First-principles data

Crystal	Symmetry	Theory	Remark	Enthalpy of formation [eV per atom]
trigonal HfSnS₂Se₂	P3m1, No. 156	rev-vdW-DF2	-	-0.97
scheelite-type YVO4	I41/a	DFT (r2SCAN)	doubtful: it includes the strain energy of another functional's geometry	-3.29
In2Ga3Al3N8	Pm	DFT (PBE)	doubtful: it includes the strain energy of another functional's geometry	-0.58
orthorhombic Ba₂TiRuO₆	Amm2, No. 38	DFT (r2SCAN)	doubtful: it includes the strain energy of another functional's geometry	-2.76
tetragonal YInAlP₃	I4mm, No. 107	DFT (PBE)	-	-0.56
cubic Zr₄CN₃	Pm-3m, No. 221	DFT (PBEsol)	-	-1.74
monoclinic SnSe₂O₆	P2₁/c, No. 14	DFT (PBE)	-	-1.03
orthorhombic Zr₂HfO₆	Immm, No. 71	SevenNet-0 (machine-learned potential)	-	-3.38